Computed values

BEEF-vdW on rev-vdW-DF2 geometries predicts that an ordered monolayer of the carboxylic acid C12H22O2 (R-COOH → RCOO* + ½ H2, R = undec-10-enyl) on Ir(111) (clean surface) (4.49 molecules per square nanometre, with 2 in the computational cell) (remark: not checked against measurements) has a substrate work function before coating of 5.72 eV.
rev-vdW-DF2 gives an ordered monolayer of the amine C6H7N (R-NH2 → RNH2*, R = phenyl) on bare Al(111) (3.63 molecules per nm², 1 per cell) (remark: not checked against measurements) a substrate work function before coating of 4.25 eV.